First-principles data

compound, space group, system, functional, remark, result
amorphous indium gallium zinc oxide with an atomic ratio of In:Ga:Zn = 1:4:1, -, "Ga atom (bonded to 4 O; 3.92 Å from the defect) at an O vacancy holding one H (charge +1; as H on metal; the missing O was bonded to 3 Ga; nearest metals Ga at 1.8 Å, Ga at 2.0 Å, Ga at 2.5 Å, Ga at 3.4 Å and In at 3.6 Å)", r²SCAN, such values missed their lab check; a learned potential made the glass, C_Q (e²qQ/h) of ⁷¹Ga -17.7 MHz; electric-field-gradient (EFG) asymmetry η 0.69
monoclinic hafnia, "P2_1/c, monoclinic", "F_O-Sr_Hf associate, charge 0, spin 1/2, on the O site with 3 Hf at a mean 2.08 Å, about C1 symmetry, nucleus: O with 2 Hf at 2.03 to 2.10 Å, 1 O at 2.09 Å and 1 Sr at 2.37 Å, with the most spin", PBEsol on HSE06 geometries, this charge is never the stable one, ¹⁷O isotropic hyperfine coupling constant -36.3 MHz; anisotropic part b of the ¹⁷O hyperfine interaction (A∥ = a_iso + 2b) -76.2 MHz; ¹⁷O NQCC -7.21 MHz; atomic spin population (Voronoi partitioning) 0.482 electrons
cobalt aluminide, "Pm-3m, cubic", "disorder due to antisite defects, S = 0.91 on a scale from 0 (random) to 1 (ordered), ferromagnetic start, static atoms, directional average, majority and minority spin currents in parallel", LDA + Kubo-Greenwood on PBEsol geometries, not checked against measurements; spin mixing could raise it; from only two cells; a cell was relaxed with other moments than it ended with, residual (zero-temperature) resistivity 126 μΩ cm
alpha-quartz silica, -, "As_Si-Zr_Si associate, charge 0, spin 1/2, about C1 symmetry, nucleus: O with 1 As at 1.72 Å and 1 Zr at 1.98 Å, 1.72 Å from the atom with the most spin", HSE06, this charge is never the stable one, p-projected spin magnetization within the atom's PAW sphere 0.021 electrons
amorphous GaZnO_x (Ga/Zn = 2/1), -, "O atom (bonded to 2 Ga and 1 Zn; 2.69 Å from the defect) at an O vacancy with one H 4.1 Å away (charge -1; as H on metal; the missing O was bonded to 2 Ga and 1 Zn; the metals nearest to the vacant site are Zn at 1.3 Å, Ga at 1.4 Å, Ga at 2.5 Å, Ga at 3.3 Å and Ga at 3.7 Å)", LAK on r2SCAN geometries, such values missed their lab check; a learned potential made the glass; metals trap two of the electrons; includes a lasting rearrangement of the glass, C_Q(¹⁷O) 3.55 MHz
silicon, "Fd-3m, cubic", "ordered alloy with magnesium at a site fraction x = 1/16 on the silicon sublattice, neutral Si15Mg supercell, space group F-43m, (111)[11-2] shear, all other stress components relaxed", PBEsol, the structure may change to another form before the highest stress, τ_true(γ = 22.8%) 3.46 GPa
wurtzite GaN, P63mc, "B on Ga's site next to S on N's site, charge +1, Cs symmetry, local vibrational mode: the 4th highest of 8, mainly a stretch of S-B, in a phonon gap", r²SCAN, "its lab check passed, but had no case like this", harmonic vibrational frequency shift on substituting ¹⁰B for the defect's ¹¹B 9.0 cm⁻¹
otherwise clean AlAs(110), -, "reaction SiH3* → SiH2* + H* (decomposition of an adsorbed fragment; the group's H moves to a surface Al atom that is two bonds from its site, and its Si atom bonds to a surface As atom that is three or more bonds from its site) at two bonded surface atoms (Al-SiH3 and As-H), 1.36 nm² cell", transition-state theory on HSE06-D3(BJ)//r2SCAN+rVV10, r2SCAN+rVV10 missed its lab check on barriers, barrier-crossing rate constant at 400 °C expressed as log10(k/s⁻¹) 5.4; barrier-crossing rate constant at 550 °C expressed as log10(k/s⁻¹) 6.5; barrier-crossing rate constant at 700 °C expressed as log10(k/s⁻¹) 7.3